DFT results

Sr$_{2}$PdCuAs$_{4}$ (Amm2, #38); r2SCAN; nearest neighbours (Cu–As): 2.44 Å; nearest neighbours (Pd–As): 2.52 Å; nearest neighbours (Sr–As): 3.23 Å
SrFe$_{2}$AsP (I4mm, #107); r2SCAN; nearest neighbours (Fe–P): 2.31 Å; nearest neighbours (Fe–As): 2.42 Å; nearest neighbours (Sr–P): 3.27 Å
Tl$_{2}$TeS$_{3}$ (Pnma, #62); r²SCAN+rVV10; nearest neighbours (Te–S): 2.38 Å; nearest neighbours (Tl–S): 3.06 Å
CaCu$_{3}$Al$_{2}$ (Cmcm, #63); r2SCAN; nearest neighbours (Cu–Al): 2.46 Å; nearest neighbours (Cu–Cu): 2.47 Å; nearest neighbours (Ca–Cu): 3.06 Å